With r2SCAN+rVV10, we obtain for Pt_5 on single-layer MoS$_{2}$ (lowest flat-lying form) a shortest Pt-Pt distance within the cluster of 2.54 Å, a shortest distance to a surface S atom of 2.17 Å, a net Bader charge on the cluster of -0.03 e, a net Hirshfeld spin moment on the cluster of 1.2 μB and an adhesion energy against the free cluster frozen in this shape (positive if bound) of 4.76 eV.
Calculations on cluster of 3 Pt atoms on Cu(111) (lowest flat-lying form) with r2SCAN+rVV10 yield a shortest Pt-Pt distance within the cluster of 2.54 Å, a shortest distance to a surface Cu atom of 2.41 Å, a net Bader charge on the cluster of -1.14 e, a net Hirshfeld spin moment on the cluster of 0.0 μB and an adhesion energy against the free cluster frozen in this shape (positive if bound) of 9.76 eV.
Calculations on Pt_5 cluster on the clean ZrN(100) surface (lowest flat-lying form) with r2SCAN+rVV10 yield a shortest Pt-Pt distance within the cluster of 2.57 Å, a shortest distance to a surface Zr atom of 2.60 Å, a net Bader charge on the cluster of -3.49 e, a net Hirshfeld spin moment on the cluster of 0.7 μB and an adhesion energy against the free cluster frozen in this shape (positive if bound) of 16.77 eV.
With r2SCAN+rVV10, we obtain for a 3-atom platinum nucleus on clean WC(0001) (W-terminated) (lowest flat-lying form) a shortest Pt-Pt distance within the cluster of 2.83 Å, a shortest distance to a surface W atom of 2.54 Å, a net Bader charge on the cluster of -2.19 e, a net Hirshfeld spin moment on the cluster of 0.0 μB and an adhesion energy against the free cluster frozen in this shape (positive if bound) of 16.05 eV.
With r2SCAN+rVV10, we obtain for Pt_5 cluster on the clean AlN(10$\bar{1}$0) surface (lowest flat-lying form) a shortest Pt-Pt distance within the cluster of 2.53 Å, a shortest distance to a surface N atom of 1.99 Å, a net Bader charge on the cluster of -1.90 e, a net Hirshfeld spin moment on the cluster of 0.0 μB and an adhesion energy against the free cluster frozen in this shape (positive if bound) of 12.42 eV.
With r2SCAN+rVV10, we obtain for Pt_4 cluster on the clean MgO(100) surface (lowest flat-lying form) (remark: the flat form isn't level) a shortest Pt-Pt distance within the cluster of 2.41 Å, a shortest distance to a surface O atom of 2.06 Å, a net Bader charge on the cluster of -0.91 e, a net Hirshfeld spin moment on the cluster of 0.1 μB and an adhesion energy against the free cluster frozen in this shape (positive if bound) of 4.72 eV.
With PBEsol, we obtain for a 5-atom Pt cluster on bare θ-TaN(0001), ending in Ta (lowest heaped or upright form) a shortest Pt-Pt distance within the cluster of 2.58 Å, a shortest distance to a surface Ta atom of 2.52 Å, a net Bader charge on the cluster of -3.44 e, a net Hirshfeld spin moment on the cluster of 0.0 μB and an adhesion energy against the free cluster frozen in this shape (positive if bound) of 22.82 eV.
Calculations on Pt_5 cluster on the clean α-Al$_{2}$O$_{3}$(0001) surface (lowest heaped or upright form) with r2SCAN+rVV10 yield a shortest Pt-Pt distance within the cluster of 2.43 Å, a shortest distance to a surface O atom of 2.11 Å, a net Bader charge on the cluster of -0.64 e, a net Hirshfeld spin moment on the cluster of 0.0 μB and an adhesion energy against the free cluster frozen in this shape (positive if bound) of 6.87 eV.
With RPBE, we obtain for cluster of 3 Pt atoms on Co(0001) (lowest flat-lying form) a shortest Pt-Pt distance within the cluster of 2.63 Å, a shortest distance to a surface Co atom of 2.43 Å, a net Bader charge on the cluster of -1.20 e, a net Hirshfeld spin moment on the cluster of 1.4 μB and an adhesion energy against the free cluster frozen in this shape (positive if bound) of 8.70 eV.
Calculations on the Pt_6 cluster on the clean wurtzite ZnO(10$\bar{1}$0) surface (lowest flat-lying form) with r2SCAN+rVV10 yield a shortest Pt-Pt distance within the cluster of 2.48 Å, a shortest distance to a surface O atom of 1.92 Å, a net Bader charge on the cluster of -0.22 e, a net Hirshfeld spin moment on the cluster of 0.0 μB and an adhesion energy against the free cluster frozen in this shape (positive if bound) of 8.18 eV.
With r2SCAN+rVV10, we obtain for a 3-atom Pt cluster on bare TiN(100) (lowest flat-lying form) a shortest Pt-Pt distance within the cluster of 2.56 Å, a shortest distance to a surface Ti atom of 2.59 Å, a net Bader charge on the cluster of -1.74 e, a net Hirshfeld spin moment on the cluster of 0.0 μB and an adhesion energy against the free cluster frozen in this shape (positive if bound) of 8.99 eV.
Calculations on cluster of 6 Pt atoms on Ta(110) (lowest flat-lying form) with r2SCAN+rVV10 yield a shortest Pt-Pt distance within the cluster of 2.78 Å, a shortest distance to a surface Ta atom of 2.54 Å, a net Bader charge on the cluster of -5.40 e, a net Hirshfeld spin moment on the cluster of 0.0 μB and an adhesion energy against the free cluster frozen in this shape (positive if bound) of 35.49 eV.
With r2SCAN+rVV10, we obtain for a 4-atom Pt cluster on bare TaC(100) (lowest heaped or upright form) a shortest Pt-Pt distance within the cluster of 2.57 Å, a shortest distance to a surface C atom of 1.95 Å, a net Bader charge on the cluster of -1.47 e, a net Hirshfeld spin moment on the cluster of 0.0 μB and an adhesion energy against the free cluster frozen in this shape (positive if bound) of 12.20 eV.
With PBEsol, we obtain for Pt_6 supported on bare W$_{2}$N(001) with the tetragonal β-Mo$_{2}$N structure (lowest heaped or upright form) (remark: the surface is metastable, as it has a lower form) a shortest Pt-Pt distance within the cluster of 2.58 Å, a shortest distance to a surface N atom of 1.98 Å, a net Bader charge on the cluster of -2.84 e, a net Hirshfeld spin moment on the cluster of 0.0 μB and an adhesion energy against the free cluster frozen in this shape (positive if bound) of 21.45 eV.
Calculations on Pt_2 on single-layer WSe$_{2}$ (lowest heaped or upright form) with r2SCAN+rVV10 yield a shortest Pt-Pt distance within the cluster of 2.35 Å, a shortest distance to a surface Se atom of 2.47 Å, a net Bader charge on the cluster of -0.24 e, a net Hirshfeld spin moment on the cluster of 1.7 μB and an adhesion energy against the free cluster frozen in this shape (positive if bound) of 1.96 eV.
Calculations on Pt4 cluster on Pt(111) (lowest flat-lying form) with r2SCAN+rVV10 (remark: the program warned about an electronic state) yield a shortest Pt-Pt distance within the cluster of 2.53 Å, a shortest distance to a surface Pt atom of 2.55 Å, a net Bader charge on the cluster of -0.19 e, a net Hirshfeld spin moment on the cluster of 0.0 μB and an adhesion energy against the free cluster frozen in this shape (positive if bound) of 11.24 eV.
With r2SCAN+rVV10, we obtain for a 6-atom Pt cluster on bare β-Si$_{3}$N$_{4}$(0001) (lowest heaped or upright form) (remark: the surface is metastable, as it has a lower form) a shortest Pt-Pt distance within the cluster of 2.48 Å, a shortest distance to a surface N atom of 2.02 Å, a net Bader charge on the cluster of -1.14 e, a net Hirshfeld spin moment on the cluster of 1.6 μB and an adhesion energy against the free cluster frozen in this shape (positive if bound) of 15.55 eV.
With r2SCAN+rVV10, we obtain for a 4-atom Pt cluster on monolayer WS2 (lowest flat-lying form) a shortest Pt-Pt distance within the cluster of 2.58 Å, a shortest distance to a surface S atom of 2.18 Å, a net Bader charge on the cluster of -0.05 e, a net Hirshfeld spin moment on the cluster of 1.5 μB and an adhesion energy against the free cluster frozen in this shape (positive if bound) of 3.67 eV.